formula; space group; system; method; remark; result; observed
In₂AlP₂Sb; Imm2, orthorhombic; -2% biaxial strain in the (001) plane; PBE0; -; calculated band gap E_g 1.77 eV; -
GaAlNP; P3m1, trigonal; +2.4% uniaxial strain along [11-20], other dimensions held; PBEsol; -; "strain-induced change in total energy 4.365 meV/atom; σ (uniaxial, tension positive) 3.667 GPa"; -
ZrSnS4; I-4; -; r2SCAN+rVV10; -; calculated band gap E_g 1.75 eV; -
RuCo₂Si₆; P3̄m1, trigonal; -; WC; -; electronic DOS in a window of about ±0.2 eV centered on the Fermi energy 0.349 states/eV per atom; -
rock-salt KI; -; -1.5% uniaxial strain along [110], other dimensions held; GW (G0W0 from LDA); -; calculated band gap E_g 6.06 eV; unstrained KI (Fm-3m): band gap = 6.3 eV (direct)
B₂NP; P3m1, trigonal; -; GFN1-xTB (tight binding); -; effective mass of electrons 0.74 m0; -
cubic SrMoO₃; -; -; PBEsol; without LO-TO splitting; top zone-centre optical mode 632 1/cm; -
Cd4As2S; P3m1; -3% biaxial strain in the (0001) plane, other dimensions held; PBEsol; -; "electronic DOS in a window of about ±0.2 eV centered on the Fermi energy 0.126 states/eV per atom; strain-induced change in total energy 20.33 meV/atom; average in-plane normal stress (+ tensile, − compressive) -3.647 GPa"; -